DFT results

- V2WSi6 in C222, (001) surface, 6.4 Å film: HSE06 density of states within about 0.2 eV of the Fermi energy 0.591 states/eV per atom
- Rb2Cu2TiTe4 in C222, Zn substituting for Cu (site 2 of 2), 1 in 8: PBE0 calculated gap between the highest occupied and lowest unoccupied levels 0.921 eV, total magnetic moment per cell 1 μB, maximum local spin moment 0.580 μB
- Ta2Si in I4/mcm, #140, titanium-for-silicon substitution (Ti_Si), 1-in-8 replacement: HSE06 substitution energy E_sub 3.24 eV
- (001)-oriented Hf3Lu4O12 surface in P-1, #2, d_slab = 12.4 Å: HSE06 calculated E_g^dir 4.776 eV
- (100)-oriented Cd5S2Se3 surface in C2, #5, d_slab = 18.9 Å: LDA ionization potential 5.74 eV
- NbPt4Pd2, (110) film, about 11 Å thick (on the ordered crystal's own axes): LDA density of states within about 0.2 eV of the Fermi energy 0.722 states/eV per atom
- Sc2Y2O in P4/mmm, #123, zirconium-for-scandium substitution (Zr_Sc) (12-fold site), 1-in-12 replacement: r2SCAN density of states within about 0.4 eV of the Fermi energy 1.050 states/eV per atom
- (100)-oriented NiPtFeMo surface in I-4m2, #119, d_slab = 3.6 Å: PBEsol+DMFT largest paramagnetic-state d-shell local moment at long times 2.514 μB, largest unscreened (instantaneous) d-shell local moment 2.767 μB
- (010)-oriented Ge3SSeTe surface in Cm, #8, d_slab = 9.9 Å: PBEsol surface formation energy 0.38 J m-2
- WTaSe4 in Pmma, #51, neutral missing selenium atom (V_Se) (next to 2 Ta and 1 W), calculated in a cell of 24 atoms: HISS (remark: doubtful: the average over energy may be far from the value at the Fermi level itself, and can even change the other way) density of states within about 0.4 eV of the Fermi energy 0.112 states/eV per atom
- Al3BNAs2P in Cm, #8: TASK calculated band gap 0.68 eV
- Li2O in Fm-3m, Se substituting for Li, 1 in 16: BEEF-vdW (remark: doubtful: it includes the strain energy of another functional's geometry) substitution energy E_sub 5.31 eV